First-principles data

## the reaction Ta(CH3)3Cl2* → Ta(CH2)(CH3)2Cl2* + H* on Si-terminated TaSi2(10-12) precovered with 11.8 Si per nm², 1.53 nm² cell
r2SCAN+rVV10//rev-vdW-DF2 results
remark: the same calculation in rev-vdW-DF2 missed its lab check on clean surfaces' barriers; the surface itself rearranges; only an estimate, as no saddle converged
transition-state energy relative to the adsorbed reactant: 1.28 eV
apparent activation energy relative to the gas-phase reactant: 0.55 eV
coverage-induced shift of the transition-state energy from its clean-surface value, both relative to the gas phase: 1.24 eV

## amorphous Ga-Zn mixed oxide with a molar Ga-to-Zn ratio of 1:5, O atom (bonded to 1 Ga and 3 Zn; 3.21 Å from the defect) at an O vacancy (charge +2; the missing O was bonded to 4 Zn; nearest metals Zn at 2.0 Å, Zn at 2.2 Å, Zn at 2.6 Å, Zn at 2.9 Å and Zn at 3.3 Å)
HSE06 on r2SCAN geometries results
remark: such values missed their lab check; a learned potential made the glass
oxygen-17 quadrupolar coupling C_Q: -4.06 MHz

## H2 adsorbed on Ni/Si-terminated NiSi(111) precovered with 1.9 ethylcyclopentadienyl groups per square nanometre, A = 1.54 nm²
rev-vdW-DF2 results
remark: this method missed its lab check on clean surfaces
adsorption energy (negative values indicate binding): -0.09 eV

## gaseous SiEt(OMe)2, name: ethyldimethoxosilicon
G0W0@ωB97X-D3(BJ)//ωB97X-D3(BJ) results
remark: not checked against measurements
ionisation energy of occupied level 13, counted from the highest, degenerate levels grouped: 15.1 eV
ionisation energy of occupied level 14, counted from the highest, degenerate levels grouped: 15.6 eV
ionisation energy of occupied level 15, counted from the highest, degenerate levels grouped: 15.8 eV
ionisation energy of occupied level 16, counted from the highest, degenerate levels grouped: 16.4 eV
ionisation energy of occupied level 17, counted from the highest, degenerate levels grouped: 17.6 eV
ionisation energy of occupied level 18, counted from the highest, degenerate levels grouped: 20.4 eV